Simulation summary

Ni-Be compound Ni<sub>5</sub>Be<sub>6</sub> (Immm, #71)
functional: r²SCAN
bulk modulus B<sub>0</sub>: 170 GPa

WIr (P2/m)
functional: r²SCAN
mass per unit volume: 20.94 g/cm^3
E<sub>compound</sub> − E<sub>competing</sub> phases: 42 meV per atom
cohesive energy: 7.80 eV per atom
electronic density of states at the Fermi level N(E<sub>F</sub>): 0.58 per eV per atom